DFT results

formula & system & method & remark & result \\
\hline
V_O with 2 added H near the a-La2O3/a-SiO2 interface & d_int = 1.8 Å (in a-La2O3, from interface #1) & TASK & one site in one model; includes a wider rearrangement of the stack; the same calculation in HSE06 missed its lab check & thermodynamic transition level ε(+2/0) relative to the valence band maximum of amorphous La2O3 2.82 eV \\
oxygen vacancy (V_O) close to the interface between amorphous La2O3 and amorphous HfO2 & 5.2 Å from interface 2 in a-HfO2, coordinated by 3 Hf & HISS & one site in one model; a metastable level in HSE06; the glass itself may hold the carrier; includes a wider rearrangement of the stack; not converged with the cell's size; a lower structure may be missing; the same calculation in HSE06 missed its lab check & thermodynamic transition level ε(+2/+1) relative to the valence band maximum of amorphous La2O3 4.38 eV \\